Calculated properties

Al3P2N in Imm2 by PBEsol => ΔE_f -0.73 eV per atom
CaCl2 in Fm-3m by revTPSS => ΔE_f -2.44 eV per atom [measured: CaCl2 (CaCl2 type, Pnnm): formation enthalpy -796 kJ/mol]
A15 Nb3Si in Pm-3n by SCAN (remark: doubtful: it includes the strain energy of another functional's geometry) => ΔE_f -0.38 eV per atom
CdBeSSe in R3m by PBEsol => ΔE_f -0.68 eV per atom
ZrNbSi2 in R-3m by PBEsol+SOC (remark: doubtful: it includes the strain energy of another functional's geometry) => ΔE_f -0.52 eV per atom
CaCrS4 in I41/amd by PBEsol => ΔE_f -0.83 eV per atom
A15 V3Sn by MACE-MPA-0 (machine-learned potential) => ΔE_f -0.06 eV per atom [measured: formation enthalpy -66.9 kJ/mol (cubic, 298 K)]
ZrSc3Ru4 in Im-3m by PBEsol => ΔE_f -0.56 eV per atom